Relaxed structures from a DFT study of SiH3CH3 adsorbed on Si-terminated CoSi2(111) precovered with 9.9 Cl per nm²

They can include metastable forms and reference structures, such as a clean host or a free molecule. Learned potentials proposed many of the starting structures, and made any amorphous part.

A slab (CCl11Co36H6Si73), relaxed in rev-vdW-DF2 with the first 54 atoms held:
127
Lattice="11.3475 0 0 -5.6737 9.8272 0 0 0 30" pbc="T T F"
Si 0 2.184 6
Si 3.783 2.184 6
Si 7.565 2.184 6
Si -1.891 5.46 6
Si 1.891 5.46 6
Si 5.674 5.46 6
Si -3.782 8.735 6
Si 0 8.735 6
Si 3.783 8.735 6
Co 1.891 1.092 6.772
Co 5.674 1.092 6.772
Co 9.456 1.092 6.772
Co 0 4.368 6.772
Co 3.783 4.368 6.772
Co 7.565 4.368 6.772
Co -1.891 7.643 6.772
Co 1.891 7.643 6.772
Co 5.674 7.643 6.772
Si 0 0 7.544
Si 3.783 0 7.544
Si 7.565 0 7.544
Si -1.891 3.276 7.544
Si 1.891 3.276 7.544
Si 5.674 3.276 7.544
Si -3.783 6.552 7.544
Si 0 6.552 7.544
Si 3.783 6.552 7.544
Si 1.891 1.092 9.088
Si 5.674 1.092 9.088
Si 9.456 1.092 9.088
Si 0 4.368 9.088
Si 3.783 4.368 9.088
Si 7.565 4.368 9.088
Si -1.891 7.643 9.088
Si 1.891 7.643 9.088
Si 5.674 7.643 9.088
Co 0 0 9.861
Co 3.783 0 9.861
Co 7.565 0 9.861
Co -1.891 3.276 9.861
Co 1.891 3.276 9.861
Co 5.674 3.276 9.861
Co -3.783 6.552 9.861
Co 0 6.552 9.861
Co 3.783 6.552 9.861
Si 0 2.184 10.633
Si 3.783 2.184 10.633
Si 7.565 2.184 10.633
Si -1.891 5.46 10.633
Si 1.891 5.46 10.633
Si 5.674 5.46 10.633
Si -3.782 8.735 10.633
Si 0 8.735 10.633
Si 3.783 8.735 10.633
Si 5.664 3.248 12.131
Si -1.881 3.262 12.141
Si 1.86 3.268 12.148
Si 3.767 6.534 12.137
Si 7.581 6.517 12.13
Si -1.889 9.798 12.133
Si 1.879 9.798 12.147
Si 5.67 9.806 12.135
Si -0.012 6.542 12.153
Co -0.036 2.157 13.036
Co 3.749 2.156 13.002
Co 7.552 2.153 12.999
Co -1.893 5.431 13.049
Co 5.649 5.418 12.991
Co 1.854 5.46 12.999
Co -3.785 8.689 13.007
Co 3.757 8.695 12.996
Co -0.012 8.73 13.063
Si 1.869 1.06 13.493
Si 9.448 1.055 13.545
Si 7.561 4.348 13.514
Si 3.745 4.365 13.505
Si 5.681 7.608 13.497
Si 5.655 1.115 13.568
Si 0.014 4.348 13.638
Si -1.878 7.62 13.572
Si 1.89 7.633 13.622
Si 8.283 2.536 15.207
Si 4.47 2.621 15.233
Si 6.389 5.862 15.227
Si 4.522 9.03 15.179
Si 0.772 9.239 15.212
Si 0.661 2.524 15.319
Si -1.161 5.884 15.314
Si 2.502 5.877 15.308
Si -3.038 9.108 15.253
Co 2.609 1.493 15.524
Co 4.46 4.825 15.549
Co 8.299 4.746 15.586
Co 6.435 8.029 15.594
Co 10.162 1.364 15.68
Co 6.332 1.596 15.726
Co -1.076 8.094 15.678
Co 0.664 4.655 15.841
Co 2.594 8.089 15.814
Si 0.784 0.352 16.594
Si 4.396 0.433 16.582
Si -1.319 3.539 16.627
Si 2.67 3.611 16.581
Si 6.343 3.842 16.58
Si -3.037 6.949 16.614
Si 4.522 6.916 16.618
Si 8.902 0.114 17.178
Si 0.748 7.637 17.19
Cl 7.186 1.235 17.787
Cl 0.613 5.605 17.901
Cl 1.066 0.462 18.629
Cl 4.237 0.582 18.628
Cl 2.801 3.531 18.643
Cl 6.302 3.987 18.644
Cl -1.476 3.394 18.694
Cl 4.513 6.678 18.667
Cl -2.992 6.928 18.682
Cl 0.783 8.259 19.184
Cl 3.778 9.695 19.162
H 6.355 1.496 20.719
H 9.338 2.104 21.306
H 8.358 3.509 21.79
Si 7.065 1.392 22.028
C 8.604 2.466 22.04
H 1.743 9.784 22.252
H 9.08 2.457 23.031
H 6.118 1.817 23.102

A slab (CCl11Co36H6Si73), relaxed in rev-vdW-DF2 with the first 54 atoms held:
127
Lattice="11.3475 0 0 -5.6737 9.8272 0 0 0 30" pbc="T T F"
Si 0 2.184 6
Si 3.783 2.184 6
Si 7.565 2.184 6
Si -1.891 5.46 6
Si 1.891 5.46 6
Si 5.674 5.46 6
Si -3.782 8.735 6
Si 0 8.735 6
Si 3.783 8.735 6
Co 1.891 1.092 6.772
Co 5.674 1.092 6.772
Co 9.456 1.092 6.772
Co 0 4.368 6.772
Co 3.783 4.368 6.772
Co 7.565 4.368 6.772
Co -1.891 7.643 6.772
Co 1.891 7.643 6.772
Co 5.674 7.643 6.772
Si 0 0 7.544
Si 3.783 0 7.544
Si 7.565 0 7.544
Si -1.891 3.276 7.544
Si 1.891 3.276 7.544
Si 5.674 3.276 7.544
Si -3.783 6.552 7.544
Si 0 6.552 7.544
Si 3.783 6.552 7.544
Si 1.891 1.092 9.088
Si 5.674 1.092 9.088
Si 9.456 1.092 9.088
Si 0 4.368 9.088
Si 3.783 4.368 9.088
Si 7.565 4.368 9.088
Si -1.891 7.643 9.088
Si 1.891 7.643 9.088
Si 5.674 7.643 9.088
Co 0 0 9.861
Co 3.783 0 9.861
Co 7.565 0 9.861
Co -1.891 3.276 9.861
Co 1.891 3.276 9.861
Co 5.674 3.276 9.861
Co -3.783 6.552 9.861
Co 0 6.552 9.861
Co 3.783 6.552 9.861
Si 0 2.184 10.633
Si 3.783 2.184 10.633
Si 7.565 2.184 10.633
Si -1.891 5.46 10.633
Si 1.891 5.46 10.633
Si 5.674 5.46 10.633
Si -3.782 8.735 10.633
Si 0 8.735 10.633
Si 3.783 8.735 10.633
Si 5.664 3.247 12.132
Si -1.881 3.263 12.141
Si 1.859 3.267 12.149
Si 3.768 6.535 12.136
Si 7.582 6.517 12.13
Si -1.889 9.798 12.133
Si 1.878 9.798 12.147
Si 5.67 9.807 12.135
Si -0.013 6.542 12.154
Co -0.036 2.158 13.037
Co 3.749 2.155 13.003
Co 7.552 2.152 12.998
Co 5.649 5.417 12.99
Co 1.855 5.461 12.994
Co -3.785 8.688 13.007
Co 3.756 8.696 12.995
Co -1.893 5.43 13.051
Co -0.014 8.73 13.063
Si 1.868 1.06 13.494
Si 9.447 1.055 13.545
Si 7.561 4.347 13.515
Si 3.743 4.364 13.504
Si 5.681 7.608 13.495
Si 5.655 1.115 13.569
Si 0.016 4.349 13.642
Si -1.879 7.62 13.574
Si 1.889 7.633 13.621
Si 8.28 2.534 15.209
Si 4.468 2.619 15.234
Si 6.388 5.859 15.227
Si 4.519 9.03 15.177
Si 0.768 9.238 15.212
Si 0.659 2.524 15.321
Si -1.164 5.883 15.317
Si 2.497 5.873 15.307
Si -3.04 9.107 15.254
Co 2.608 1.492 15.526
Co 4.457 4.822 15.547
Co 8.297 4.744 15.589
Co 6.432 8.028 15.591
Co 10.159 1.363 15.681
Co 6.329 1.594 15.73
Co -1.079 8.093 15.682
Co 0.659 4.652 15.848
Co 2.59 8.088 15.812
Si 0.782 0.35 16.593
Si 4.393 0.433 16.587
Si -1.324 3.535 16.636
Si 2.667 3.61 16.582
Si 6.339 3.84 16.582
Si -3.041 6.948 16.616
Si 4.517 6.916 16.604
Si 8.902 0.111 17.179
Si 0.747 7.635 17.191
Cl 7.186 1.232 17.792
Cl 0.609 5.604 17.907
Cl 1.068 0.454 18.627
Cl 4.236 0.578 18.634
Cl 2.8 3.53 18.644
Cl 6.299 3.99 18.645
Cl -1.477 3.384 18.702
Cl 4.502 6.664 18.65
Cl -3.009 6.93 18.682
Cl 0.787 8.256 19.19
Cl 3.786 9.692 19.158
H 6.225 8.352 21.184
H 3.306 7.338 21.257
H 6.042 5.956 21.474
Si 5.671 7.279 22.064
C 3.807 7.437 22.23
H 3.535 8.416 22.652
H 3.41 6.659 22.898
H 6.323 7.39 23.403

A slab (CCl11Co36H6Si73), relaxed in rev-vdW-DF2 with the first 54 atoms held:
127
Lattice="11.3475 0 0 -5.6737 9.8272 0 0 0 30" pbc="T T F"
Si 0 2.184 6
Si 3.783 2.184 6
Si 7.565 2.184 6
Si -1.891 5.46 6
Si 1.891 5.46 6
Si 5.674 5.46 6
Si -3.782 8.735 6
Si 0 8.735 6
Si 3.783 8.735 6
Co 1.891 1.092 6.772
Co 5.674 1.092 6.772
Co 9.456 1.092 6.772
Co 0 4.368 6.772
Co 3.783 4.368 6.772
Co 7.565 4.368 6.772
Co -1.891 7.643 6.772
Co 1.891 7.643 6.772
Co 5.674 7.643 6.772
Si 0 0 7.544
Si 3.783 0 7.544
Si 7.565 0 7.544
Si -1.891 3.276 7.544
Si 1.891 3.276 7.544
Si 5.674 3.276 7.544
Si -3.783 6.552 7.544
Si 0 6.552 7.544
Si 3.783 6.552 7.544
Si 1.891 1.092 9.088
Si 5.674 1.092 9.088
Si 9.456 1.092 9.088
Si 0 4.368 9.088
Si 3.783 4.368 9.088
Si 7.565 4.368 9.088
Si -1.891 7.643 9.088
Si 1.891 7.643 9.088
Si 5.674 7.643 9.088
Co 0 0 9.861
Co 3.783 0 9.861
Co 7.565 0 9.861
Co -1.891 3.276 9.861
Co 1.891 3.276 9.861
Co 5.674 3.276 9.861
Co -3.783 6.552 9.861
Co 0 6.552 9.861
Co 3.783 6.552 9.861
Si 0 2.184 10.633
Si 3.783 2.184 10.633
Si 7.565 2.184 10.633
Si -1.891 5.46 10.633
Si 1.891 5.46 10.633
Si 5.674 5.46 10.633
Si -3.782 8.735 10.633
Si 0 8.735 10.633
Si 3.783 8.735 10.633
Si 5.664 3.247 12.131
Si -1.881 3.262 12.141
Si 1.859 3.267 12.149
Si 3.768 6.535 12.136
Si 7.581 6.517 12.13
Si -1.889 9.798 12.133
Si 1.879 9.798 12.147
Si 5.67 9.806 12.136
Si -0.012 6.542 12.154
Co -0.036 2.158 13.037
Co 3.749 2.155 13.002
Co 7.552 2.152 12.998
Co 5.648 5.418 12.99
Co 1.854 5.461 12.995
Co -3.785 8.689 13.008
Co 3.757 8.695 12.995
Co -1.893 5.431 13.05
Co -0.013 8.73 13.063
Si 1.869 1.06 13.493
Si 9.448 1.055 13.545
Si 7.56 4.347 13.513
Si 3.744 4.364 13.504
Si 5.681 7.608 13.497
Si 5.655 1.115 13.569
Si 0.016 4.349 13.641
Si -1.878 7.62 13.573
Si 1.89 7.633 13.621
Si 8.28 2.535 15.207
Si 4.469 2.621 15.233
Si 6.388 5.861 15.226
Si 4.519 9.028 15.179
Si 0.77 9.238 15.213
Si 0.659 2.523 15.32
Si -1.163 5.883 15.315
Si 2.498 5.874 15.308
Si -3.039 9.107 15.254
Co 2.609 1.492 15.526
Co 4.458 4.825 15.547
Co 8.296 4.745 15.585
Co 6.433 8.029 15.593
Co 10.16 1.363 15.679
Co 6.329 1.595 15.728
Co -1.077 8.093 15.681
Co 0.66 4.652 15.847
Co 2.591 8.085 15.814
Si 0.782 0.351 16.593
Si 4.394 0.433 16.586
Si -1.324 3.538 16.628
Si 2.669 3.612 16.577
Si 6.341 3.841 16.58
Si -3.039 6.948 16.614
Si 4.52 6.914 16.618
Si 8.902 0.112 17.178
Si 0.747 7.632 17.192
Cl 7.184 1.232 17.79
Cl 0.607 5.601 17.908
Cl 1.069 0.455 18.63
Cl 4.236 0.581 18.634
Cl 2.813 3.538 18.638
Cl 6.302 3.988 18.643
Cl -1.497 3.391 18.692
Cl 4.515 6.678 18.666
Cl -2.996 6.928 18.681
Cl 0.785 8.256 19.187
Cl 3.783 9.696 19.156
H 0.77 2.75 20.626
H 9.249 2.303 21.65
C 0.617 2.918 21.701
H 0.443 3.993 21.856
H 10.743 0.448 22.074
H 1.545 2.643 22.224
Si -0.83 1.903 22.332
H -1.011 2.094 23.802

A slab (CCl11Co36H6Si73), relaxed in rev-vdW-DF2 with the first 54 atoms held:
127
Lattice="11.3475 0 0 -5.6737 9.8272 0 0 0 30" pbc="T T F"
Si 0 2.184 6
Si 3.783 2.184 6
Si 7.565 2.184 6
Si -1.891 5.46 6
Si 1.891 5.46 6
Si 5.674 5.46 6
Si -3.782 8.735 6
Si 0 8.735 6
Si 3.783 8.735 6
Co 1.891 1.092 6.772
Co 5.674 1.092 6.772
Co 9.456 1.092 6.772
Co 0 4.368 6.772
Co 3.783 4.368 6.772
Co 7.565 4.368 6.772
Co -1.891 7.643 6.772
Co 1.891 7.643 6.772
Co 5.674 7.643 6.772
Si 0 0 7.544
Si 3.783 0 7.544
Si 7.565 0 7.544
Si -1.891 3.276 7.544
Si 1.891 3.276 7.544
Si 5.674 3.276 7.544
Si -3.783 6.552 7.544
Si 0 6.552 7.544
Si 3.783 6.552 7.544
Si 1.891 1.092 9.088
Si 5.674 1.092 9.088
Si 9.456 1.092 9.088
Si 0 4.368 9.088
Si 3.783 4.368 9.088
Si 7.565 4.368 9.088
Si -1.891 7.643 9.088
Si 1.891 7.643 9.088
Si 5.674 7.643 9.088
Co 0 0 9.861
Co 3.783 0 9.861
Co 7.565 0 9.861
Co -1.891 3.276 9.861
Co 1.891 3.276 9.861
Co 5.674 3.276 9.861
Co -3.783 6.552 9.861
Co 0 6.552 9.861
Co 3.783 6.552 9.861
Si 0 2.184 10.633
Si 3.783 2.184 10.633
Si 7.565 2.184 10.633
Si -1.891 5.46 10.633
Si 1.891 5.46 10.633
Si 5.674 5.46 10.633
Si -3.782 8.735 10.633
Si 0 8.735 10.633
Si 3.783 8.735 10.633
Si 5.664 3.247 12.132
Si -1.881 3.262 12.141
Si 1.859 3.268 12.149
Si 3.768 6.535 12.137
Si 7.582 6.516 12.13
Si -1.889 9.798 12.133
Si 1.879 9.798 12.147
Si 5.67 9.807 12.135
Si -0.012 6.542 12.154
Co -0.036 2.158 13.037
Co 3.749 2.155 13.002
Co 7.552 2.152 12.999
Co 5.649 5.417 12.99
Co 1.854 5.461 12.996
Co -3.785 8.688 13.006
Co 3.757 8.696 12.994
Co -1.893 5.431 13.051
Co -0.013 8.73 13.064
Si 1.868 1.06 13.492
Si 9.448 1.055 13.546
Si 7.561 4.347 13.515
Si 3.744 4.364 13.504
Si 5.681 7.608 13.494
Si 5.655 1.115 13.569
Si 0.015 4.349 13.641
Si -1.878 7.62 13.572
Si 1.89 7.633 13.622
Si 8.281 2.534 15.209
Si 4.468 2.62 15.233
Si 6.388 5.86 15.226
Si 4.52 9.028 15.179
Si 0.771 9.238 15.212
Si 0.658 2.524 15.32
Si -1.165 5.884 15.316
Si 2.497 5.875 15.308
Si -3.038 9.108 15.253
Co 2.607 1.492 15.524
Co 4.457 4.824 15.548
Co 8.297 4.743 15.589
Co 6.435 8.028 15.588
Co 10.16 1.361 15.683
Co 6.33 1.594 15.727
Co -1.078 8.094 15.68
Co 0.658 4.654 15.845
Co 2.592 8.088 15.816
Si 0.783 0.349 16.593
Si 4.394 0.434 16.586
Si -1.323 3.536 16.636
Si 2.665 3.611 16.574
Si 6.339 3.84 16.582
Si -3.04 6.949 16.615
Si 4.521 6.916 16.611
Si 8.904 0.11 17.185
Si 0.745 7.636 17.19
Cl 7.186 1.234 17.79
Cl 0.61 5.604 17.906
Cl 1.066 0.451 18.628
Cl 4.236 0.588 18.633
Cl 2.796 3.525 18.634
Cl 6.291 3.984 18.645
Cl -1.474 3.386 18.703
Cl 4.543 6.69 18.66
Cl -2.999 6.926 18.681
Cl 0.776 8.259 19.187
Cl 3.776 9.697 19.169
H 2.392 5.819 20.611
H 4.163 3.444 21.467
H 5.296 5.578 21.557
C 2.516 5.681 21.694
Si 4.13 4.805 22.084
H 1.657 5.103 22.065
H 2.487 6.674 22.166
H 4.303 4.651 23.559
